| Formula | Symmetry | System | Theory | Remark | Result |
|---|---|---|---|---|---|
| wurtzite aluminum phosphide | - | - | WC | - | hole mass (harmonic mean over directions) 0.444 m_e |
| cesium sodium iodide (Cs₂NaI₃) | P3̄m1, no. 164 | - | RPBE+D3 | doubtful | hole mass (harmonic mean over directions) 1.895 m_e |
| InGaO3 | Cm | +1.6% uniaxial strain along [001], other dimensions held | GGA-PBE | doubtful | hole mass (harmonic mean over directions) 2.250 m_e |
| alpha-cesium antimony chloride | P321, no. 150 | pressure: 6 GPa | GGA-PBEsol | - | hole mass (harmonic mean over directions) 0.785 m_e |
| InBN2 | P3m1 | - | revPBE | - | hole mass (harmonic mean over directions) 0.339 m_e |
| B₆N₅P | R32, no. 155 | pressure: 2 GPa | rev-vdW-DF2 | - | hole mass (harmonic mean over directions) 0.453 m_e |
| InScSi₂O₇ | C2, no. 5 | - | GGA-PBE | - | hole mass (harmonic mean over directions) 2.485 m_e |
| FePdAs₂Se₂ | P2₁, no. 4 | [100], [010] shear strain component = +1.5% | GGA-PBEsol | doubtful: the gap is so narrow that the bands may be inverted | hole mass (harmonic mean over directions) 0.647 m_e |
| sodium tantalum nitride (NaTaN₂) | R3̄m, no. 166 | in the unit cell of CuTaN₂ | GGA-PBE | - | hole mass (harmonic mean over directions) 0.876 m_e |
| GeHfO4 | Cmmm | - | LDA+U | - | hole mass (harmonic mean over directions) 1.623 m_e |
| barium zirconium titanium oxide (Ba₂ZrTiO₆) | Fm3̄m, no. 225 | - | GGA-PBE | - | hole mass (harmonic mean over directions) 1.201 m_e |
| silver vanadium niobium oxide (Ag₂VNbO₆) | Fm3̄m, no. 225 | - | rSCAN | - | hole mass (harmonic mean over directions) 1.650 m_e |
| Si₂CN₄ | Aea2, no. 41 | biaxial ε∥ = +1%, (001) plane | GFN1-xTB (tight binding) | doubtful | hole mass (harmonic mean over directions) 2.647 m_e |
| hafnium titanate | C2/m, no. 12 | ε_[010] = +3%, uniaxial | GGA-PBE | doubtful | hole mass (harmonic mean over directions) 1.901 m_e |
| Ba2SrTi3O9 | Pm | +2.4% biaxial strain in the (001) plane | WC | doubtful | hole mass (harmonic mean over directions) 1.191 m_e |
| sodium lithium oxide (NaLi₇O₄) | Cm, no. 8 | - | GGA-PBEsol | doubtful | hole mass (harmonic mean over directions) 3.128 m_e |
| cadmium mercury zinc sulfide (CdHgZn₃S₅) | R3m, no. 160 | - | LDA | - | hole mass (harmonic mean over directions) 0.348 m_e |
| zinc titanium chloride (ZnTiCl₆) | R3̄, no. 148 | - | GGA-PBEsol | - | hole mass (harmonic mean over directions) 1.006 m_e |
| m-zirconia | - | biaxial ε∥ = -0.8%, (100) plane | GGA-PBE | doubtful | hole mass (harmonic mean over directions) 2.422 m_e |
| CuScI₃Br | Cm, no. 8 | - | LDA | doubtful: the gap is so narrow that the bands may be inverted | hole mass (harmonic mean over directions) 0.667 m_e |
| Hf₄Sn₂SiGeO₁₆ | Pmmm, no. 47 | ε_[010] = +0.5%, uniaxial | GGA-PBE | - | hole mass (harmonic mean over directions) 1.752 m_e; energy relative to the unstrained cell 0.252 meV/atom; uniaxial stress, positive in tension 1.549 GPa |
| calcium cadmium fluoride (CaCdF₄) | R3̄m, no. 166 | biaxially strained by +2.25% in the (101̄0) plane, cell otherwise fixed | GGA-PBE | doubtful | hole mass (harmonic mean over directions) 3.917 m_e |
| Cs2K3NaO2Te | P-4m2 | - | GGA-PBEsol | doubtful: the gap is so narrow that the bands may be inverted | hole mass (harmonic mean over directions) 0.952 m_e |
| HfZrN₂Br₂ | - | 2D form | GGA-PBE | - | hole mass (harmonic mean over directions) 1.430 m_e |
| W₂Mo₂S₇Se | P3m1, no. 156 | - | PBE+D3(BJ) | - | hole mass (harmonic mean over directions) 0.829 m_e |
| rutile germanium dioxide | - | - | GGA-PBEsol | - | hole mass (harmonic mean over directions) 1.282 m_e |
| Ga₆Al₂TeSe₇ | P3m1, no. 156 | biaxial ε∥ = +1%, (101̄0) plane | r²SCAN | - | hole mass (harmonic mean over directions) 0.280 m_e |
| AlB₂N₂As | Cm, no. 8 | - | rVV10 | doubtful | hole mass (harmonic mean over directions) 1.196 m_e |
| Zn₈S₄Te₃Se | P3m1, no. 156 | - | GGA-PBE | - | hole mass (harmonic mean over directions) 0.254 m_e |
| bismuth gallium oxide (BiGaO₃) | C2/m, no. 12 | - | GGA-PBE | - | hole mass (harmonic mean over directions) 0.739 m_e |
| cadmium zinc oxide (CdZn₃O₄) | Cm, no. 8 | biaxial ε∥ = +2%, (100) plane | GGA-PBEsol | doubtful: the gap is so narrow that the bands may be inverted | hole mass (harmonic mean over directions) 0.214 m_e |
| B2AlP2As | P3m1 | - | MS2 | - | hole mass (harmonic mean over directions) 0.375 m_e |